First-principles data

Pb4Sn4S4Te3Se [I4/mmm]
functional: PET-OMAD-S (machine-learned potential)
remark: doubtful: the cell and its end members may not have kept one structure
mixing energy relative to PbSnSSe and PbSnSTe in the P4/mmm structure: 1.128 meV atom⁻¹